DFT results

| Formula | Symmetry | Functional | Result |
|---|---|---|---|
| Li2ThN2 | P-3, no. 147 | r2SCAN+rVV10 | hole mass in the heaviest direction 1.09 mₑ; holes' distance to the next band at their edge 0.09 eV; electrons' least distance to the next band, among the states near their edge 0.00 eV; holes' least distance to the next band, among the states near their edge 0.07 eV; distance from the electrons' edge to the other spin's 0.00 eV; distance from the holes' edge to the other spin's 0.00 eV |
| Cs2LuF5 | Imm2, no. 44 | HSE06 hybrid DFT | theoretical least direct gap 8.61 eV |
| BaEu2SiO5 | I4/mcm, no. 140 | r2SCAN meta-GGA | formation energy -3.18 eV per atom |
| Na7(HPO4)2(PO4) | Pc, no. 7 | HSE06 hybrid DFT | theoretical least direct gap 5.70 eV |